Task: estimate the HSE06 result for a sheet of InS.
Answer: ionization potential 6.95 eV

Task: estimate the PBE+D3(BJ) result for a sheet of CdCl2 (two layers, parallel, Cl over a deeper Cl).
Answer: ionization potential 7.96 eV

Task: estimate the LAK result for a sheet of WSeTe (two layers, turned 180°, Se over a hollow) (remark: doubtful).
Answer: ionization potential 3.79 eV

Task: estimate the HSE06 result for a sheet of CdI2.
Answer: ionization potential 7.17 eV